SnSi2O6 in C2 / PBE / min. O–1NN distance 1.638 Å / longest O–X distance (X = first-shell neighbor) 1.652 Å